Computed values

- LiAgSr₂Te₂F₂ [P-4m2, No. 115]: PBEsol E_form -2.15 eV atom⁻¹
- TiWSe₄ [P2/m, No. 10]: r2SCAN+rVV10 E_form -0.80 eV atom⁻¹
- CoAg₂Cu₂Al₅ [Cm, No. 8]: PET-OMat-S (machine-learned potential) E_form -0.18 eV atom⁻¹
- LaAu₂CdGa₂ [P-3m1, No. 164]: PBEsol E_form -0.57 eV atom⁻¹